Calculated properties

compound & case & functional & remark & result \\
\hline
gas-phase reaction NH2CH2CH2NH2 → 2 CH2NH2 & - & r²SCAN-D4//PBE0-D3(BJ) & not checked against measurements & enthalpy of reaction at 298 K 278.4 kJ mol⁻¹ \\
the gas-phase reaction Al(MeCp)(CH3)2 → Al(MeCp)(CH3) + CH3 & - & PBE0-D3(BJ) & not checked against measurements & enthalpy of reaction at 298 K 310.2 kJ mol⁻¹; ΔS$_{rxn}$ (298 K, 1 bar) 166 J/(mol K) \\
gas-phase reaction Cr(acac)3 + H2O → Cr(OH)(acac)2 + Hacac & acac: acetylacetonato & ωB97M(2)//PBE0-D3(BJ) & not checked against measurements & enthalpy of reaction at 298 K 134.7 kJ mol⁻¹ \\
gas-phase reaction CH3CH2SH + SiF(OSiH3)3 → HF + Si(OSiH3)3(SCH2CH3) & second reactant: a molecular model of a fluoride; surface modeled: silica & ωB97M-V//ωB97X-D3(BJ) & not checked against measurements & ΔH$_{rxn}$ at 298 K 92.0 kJ mol⁻¹; reaction Gibbs free energy (T = 100 °C, p = 1 bar) 107.2 kJ mol⁻¹; reaction Gibbs free energy (T = 200 °C, p = 1 bar) 111.8 kJ mol⁻¹; reaction Gibbs free energy (T = 300 °C, p = 1 bar) 116.5 kJ mol⁻¹; reaction Gibbs free energy (T = 400 °C, p = 1 bar) 121.2 kJ mol⁻¹ \\
gas-phase reaction SnH3(NEtMe) → SnH3(NHMe) + C2H4 & - & r²SCAN-D4//PBE0-D3(BJ) & not checked against measurements & enthalpy of reaction at 298 K 83.1 kJ mol⁻¹ \\
the gas-phase reaction Sb(NHtBu)3 → Sb(NH2)(NHtBu)2 + Me2C=CH2 & - & ωB97M-V//PBE0-D3(BJ) & not checked against measurements & enthalpy of reaction at 298 K 62.4 kJ mol⁻¹; G(products) − G(reactants) at 298 K and 1 bar 5 kJ mol⁻¹; G(products) − G(reactants) at 500 K and 1 bar -37 kJ mol⁻¹; G(products) − G(reactants) at 700 K and 1 bar -78 kJ mol⁻¹ \\
gas-phase reaction B(iPr)Cl2 → BHCl2 + propene & - & ωB97M(2)//PBE0-D3(BJ) & not checked against measurements & enthalpy of reaction at 298 K 131.5 kJ mol⁻¹ \\
the gas-phase reaction Zn(N(CH3)2)(C2H5) → Zn(C2H5) + N(CH3)2 & - & rev-vdW-DF2//PBE0-D3(BJ) & not checked against measurements & enthalpy of reaction at 298 K 264.5 kJ mol⁻¹ \\
the gas-phase reaction ZnH2 + H2S → ZnH(SH) + H2 & - & CCSD(T)//PBE0-D3(BJ) & not checked against measurements & enthalpy of reaction at 298 K -85.2 kJ mol⁻¹ \\
the gas-phase reaction Si(OCH3)3(CH2CH2CH3) + cyclo[NHSiH2NHSiH2] → Si(OCH3)2(CH2CH2CH3)(cyclo[NSiH2NHSiH2]) + CH3OH & second reactant: a molecular model of a silazane ring of two Si; surface modeled: silicon nitride & ωB97M-V//ωB97X-D3(BJ) & not checked against measurements; a structure keeps a stray imaginary mode & ΔH$_{rxn}$ at 298 K 14.8 kJ mol⁻¹; reaction Gibbs free energy (T = 100 °C, p = 1 bar) 18.4 kJ mol⁻¹; reaction Gibbs free energy (T = 200 °C, p = 1 bar) 19.8 kJ mol⁻¹; reaction Gibbs free energy (T = 300 °C, p = 1 bar) 21.3 kJ mol⁻¹; reaction Gibbs free energy (T = 400 °C, p = 1 bar) 22.9 kJ mol⁻¹ \\
gas-phase abstraction TaH3Cp2 + OH → TaH2Cp2 + H2O & - & ωB97M-V//ωB97X-D3(BJ) & this method missed its lab check on transition metals' reaction enthalpies; strong spin-orbit coupling is left out & ΔH$_{rxn}$ at 298 K -230.6 kJ mol⁻¹; reaction Gibbs free energy (T = 100 °C, p = 1 bar) -235.3 kJ mol⁻¹; reaction Gibbs free energy (T = 200 °C, p = 1 bar) -236.4 kJ mol⁻¹; reaction Gibbs free energy (T = 300 °C, p = 1 bar) -237.4 kJ mol⁻¹; reaction Gibbs free energy (T = 400 °C, p = 1 bar) -238.3 kJ mol⁻¹ \\
the gas-phase reaction BiH2(NEtMe) → BiH3 + MeN=CHMe & - & CCSD(T)//PBE0-D3(BJ) & not checked against measurements & enthalpy of reaction at 298 K 47.7 kJ mol⁻¹ \\
gas-phase reaction SiF3(NiPr2) → SiF3(NHiPr) + propene & - & CCSD(T)//PBE0-D3(BJ) & not checked against measurements & enthalpy of reaction at 298 K 62.1 kJ mol⁻¹ \\
gas-phase reaction Al(CH3CH(CH3)O)(CH3)2 + cyclo[OSiH2OSiH2OSiH2] → Al(OSiH2OSiH2OSiH2OCH(CH3)2)(CH3)2 & second reactant: a molecular model of a siloxane ring of three Si; surface modeled: silica & r²SCAN-D4//ωB97X-D3(BJ) & not checked against measurements; the new group bends back onto the metal, which a surface may not allow; the bond is only partly broken in the product & ΔH$_{rxn}$ at 298 K -124.8 kJ mol⁻¹ \\
gas-phase reaction cyclo[CH2CH2CH2CH2CH2CH2CHCH] → cyclo[CH2CH2CH2CHCHCH2CHCH] + H2 & - & RPBE//PBE0-D3(BJ) & not checked against measurements & enthalpy of reaction at 298 K 88.7 kJ mol⁻¹ \\
gas-phase reaction GaCl2(NHiPr) → GaHCl2 + HN=CMe2 & - & PBE0-D3(BJ) & not checked against measurements & enthalpy of reaction at 298 K 120.8 kJ mol⁻¹; ΔS$_{rxn}$ at 298 K and 1 bar 171 J/(mol K) \\
gas-phase reaction Ru(acac)2 + H2O → Ru(OH)(acac) + Hacac & acac: acetylacetonato & PBE0-D3(BJ) & not checked against measurements; a ground state's spin is unsure; a structure keeps a stray imaginary mode & enthalpy of reaction at 298 K 156.6 kJ mol⁻¹; ΔS$_{rxn}$ at 298 K and 1 bar 77 J/(mol K) \\
the gas-phase ligand exchange GaF3 + Zn(C2H5)2 → Ga(C2H5)F2 + Zn(C2H5)F & - & CCSD(T)//ωB97X-D3(BJ) & not checked against measurements & ΔH$_{rxn}$ at 298 K -52.2 kJ mol⁻¹ \\
gas-phase SiH$_2$Cl$_2$ activation by Ir(CH$_2$CHCH$_2$)(CO)$_2$ through oxidative addition to yield Ir(CH$_2$CHCH$_2$)(SiH$_2$Cl)Cl(CO)$_2$ & - & PBE0-D3(BJ)//ωB97X-D3(BJ) & the same calculation in ωB97M-V missed its lab check on transition metals' reaction enthalpies & ΔH$_{rxn}$ at 298 K -33.9 kJ mol⁻¹ \\
gas-phase reaction TeCl2 + H2O → TeCl(OH) + HCl & - & r²SCAN-D4//PBE0-D3(BJ) & not checked against measurements & enthalpy of reaction at 298 K 42.7 kJ mol⁻¹ \\
gas-phase reaction Zn(OEt)2 → ZnH(OEt) + MeCHO & - & PBE0-D3(BJ) & not checked against measurements & enthalpy of reaction at 298 K 85.1 kJ mol⁻¹; ΔS$_{rxn}$ at 298 K and 1 bar 174 J/(mol K) \\
the gas-phase reaction Ta(CH3)3Cl2 → Ta(CH3)Cl2 + C2H6 & - & r²SCAN+rVV10//PBE0-D3(BJ) & not checked against measurements; a ground state's spin is unsure & enthalpy of reaction at 298 K 174.7 kJ mol⁻¹ \\
the gas-phase ligand exchange Ir(acac)(CO)2 + Si2H6 → IrH(CO)2 + CH3C(O)CHC(CH3)OSiH2SiH3 & acac: acetylacetonate & PBE0-D3(BJ)//ωB97X-D3(BJ) & not checked against measurements & ΔH$_{rxn}$ at 298 K 155.2 kJ mol⁻¹ \\
gas-phase reaction Ti(NHtBu)(NMe2)3 → Ti(NH2)(NMe2)3 + Me2C=CH2 & - & PBE0-D3(BJ) & not checked against measurements & enthalpy of reaction at 298 K 76.4 kJ mol⁻¹; ΔS$_{rxn}$ at 298 K and 1 bar 202 J/(mol K) \\